PBEsol ΔSCF on r2SCAN geometries run on monoclinic HfO2 in P21/c, Mg on Hf's site next to Sc on Hf's site, charge -1, atom: Sc with 6 O at 2.07 to 2.25 Å, part of the defect (remark: such values missed their lab check, which had only other elements) finished: Sc 2p binding energy minus that of scandium substituting for hafnium in charge state -1 = 0.07 eV
r2SCAN ΔSCF run on GaN, Sc_Ga-V_Ga associate, charge -3, atom: Sc with 4 N at 1.93 to 2.18 Å, part of the defect (remark: such values missed their lab check, which had only other elements) finished: Sc 2p binding energy minus that of scandium substituting for gallium in charge state 0 = -1.59 eV, initial-state contribution to the Sc 2p core-level shift relative to substitutional Sc on the Ga site in charge state 0 = -1.56 eV, Sc 2p XPS shift due to final-state effects (referenced to scandium substituting for gallium in the 0 charge state) = -0.03 eV
PBEsol ΔSCF on r2SCAN geometries run on wurtzite AlN in P63mc, Be on Al's site next to Sc on Al's site, charge -1, atom: Sc with 5 N at 2.01 to 2.82 Å, part of the defect (remark: such values missed their lab check, which had only other elements) finished: Sc 2p binding energy minus that of scandium substituting for aluminum in charge state 0 = -0.58 eV